First-principles data

formula	symmetry	system	theory	remark	result
zinc-blende InAs	F-43m, #216	Mn-on-In substitution, charge state -1, 5 unpaired electrons, free-carrier scattering neglected, defect concentration 1 × 10²⁰ cm⁻³	HSE06 (partly with r²SCAN force constants) + T-matrix and Boltzmann transport	the same calculation in r2SCAN missed its lab check on dopants that give free carriers; the defect's scattering is probably a little low; leaves out scattering by the defect's spin or reorientation; the change in the bonds probably reaches beyond the atoms calculated	average rate of phonon scattering by defects at 0.5 THz from bond-stiffness changes alone 0.037 ns⁻¹; average rate of phonon scattering by defects at 1 THz from bond-stiffness changes alone 1.1 ns⁻¹; average rate of phonon scattering by defects at 1.5 THz from bond-stiffness changes alone 12 ns⁻¹; average rate of phonon scattering by defects at 2 THz from bond-stiffness changes alone 13 ns⁻¹
gas-phase abstraction pathway from Nb(CH₃)₃Cl₂ + O to Nb(CH₂)(CH₃)₂Cl₂ + OH	-	-	ωB97M-V//ωB97X-D3(BJ)	this method missed its lab check on transition metals' reaction enthalpies; a species has a lower, rearranged form	molar reaction enthalpy ΔrH at T = 298 K -24.6 kJ/mol; Gibbs free energy of reaction at 100 °C and 1 bar -38.3 kJ/mol; Gibbs free energy of reaction at 200 °C and 1 bar -42.4 kJ/mol; Gibbs free energy of reaction at 300 °C and 1 bar -46.7 kJ/mol; Gibbs free energy of reaction at 400 °C and 1 bar -51.0 kJ/mol
interstitially incorporated H in amorphous In–Ga–Sn–Zn–O (atomic ratio In:Ga:Sn:Zn = 2:1:1:2)	-	145-atom supercell, sample 2, EF at the CBM, referenced to ½H₂	DD-PBE0	a learned potential made the glass; the activation energy is too high, to judge by measurements on In-Ga-Zn oxides	ΔEf(min) + ΔEm(long-range) for charge state +1 0.58 eV
an O vacancy near the interface of amorphous Al2O3 on monolayer WSe2	-	3.2 Å into the amorphous Al2O3 from interface 1, total charge +1, reaction: H in the O vacancy → the vacancy + H on a nearby anion	HISS	one path at one site in one model; an end point may not be fully relaxed; may include a change elsewhere in the stack; a higher saddle may be missing; not checked against measurements	forward reaction barrier 3.09 eV
amorphous gallium zinc oxide with an atomic Ga:Zn ratio of 1:2	-	Zn atom (bonded to 4 O; 3.36 Å from the defect) at an O vacancy (charge 0; the missing O was bonded to 2 Ga and 1 Zn; nearest metals Zn at 1.5 Å, Ga at 1.9 Å, Ga at 2.4 Å, Zn at 3.2 Å and Zn at 3.4 Å)	r²SCAN	such values missed their lab check; a learned potential made the glass	electric quadrupole interaction constant C_Q(⁶⁷Zn) 19.5 MHz; electric field gradient asymmetry parameter 0.42
reactant complex of the gas-phase abstraction Nb((CH3)3CN)(N(CH3)2)3 + CH3 → Nb(CH3C(CH2)(CH3)N)(N(CH3)2)3 + CH4	-	2S+1 = 2	r²SCAN-D4//ωB97X-D3(BJ)	not checked against measurements	ΔH(298 K) relative to separated reactants -4.5 kJ/mol
amorphous oxide with a metal composition of In:Ga:Zn = 3:1:1	-	O atom (bonded to 3 In; 3.86 Å from the defect) at interstitial H (charge +1; as a hydroxyl; nearest metals In at 2.5 Å, Ga at 2.6 Å, In at 2.7 Å, In at 2.7 Å and In at 2.7 Å)	LAK on r²SCAN geometries	such values missed their lab check; a learned potential made the glass	C_Q (e²qQ/h) of ¹⁷O 4.93 MHz
third transition state in the aqueous cleavage of the Si-O bond of Si(CH3)F2-OSiH3 (a cluster model of a low-k organosilicate) by HF	-	3 further explicit waters, etchant at 1 mol/L, associative path; at this point: Si-O breaks	B3LYP-D4/C-PCM	-	internuclear distance of the scissile Si–O bond to the leaving group 2.263 Å; magnitude of the imaginary wavenumber 123 cm-1